Simulation summary

With DFT (r2SCAN), we obtain for LuHfTaB6 in P6/mmm, No. 191 a modulus of rigidity (G) of 245 GPa and a modulus of elasticity of 555 GPa. Calculations on LiEu2CuSb2 in Pmma, No. 51 with DFT (r2SCAN) yield a modulus of rigidity (G) of 35.1 GPa and a modulus of elasticity of 83 GPa. With DFT (r2SCAN), we obtain for SrOs2Sb2 in I4/mmm, No. 139 (spin-unpolarized) a modulus of rigidity (G) of 48 GPa and a modulus of elasticity of 123 GPa. Calculations on MgPt3S4 in Pm-3n (no spin) with DFT (r2SCAN) yield a modulus of rigidity (G) of 34 GPa and a modulus of elasticity of 93 GPa. Calculations on U2Mo in Fmmm, No. 69 with DFT (r2SCAN) yield a modulus of rigidity (G) of 56 GPa and a modulus of elasticity of 152 GPa. Calculations on NbReO2(PO4)2 in P-1, No. 2 with DFT (r2SCAN) yield a modulus of rigidity (G) of 57 GPa and a modulus of elasticity of 138 GPa. With r2SCAN+rVV10, we obtain for AgAuTe4 in P2/c a modulus of rigidity (G) of 21 GPa and a modulus of elasticity of 53 GPa. With r2SCAN+rVV10, we obtain for tetragonal TlInSe2 in I4/mcm a modulus of rigidity (G) of 16 GPa and a modulus of elasticity of 42 GPa.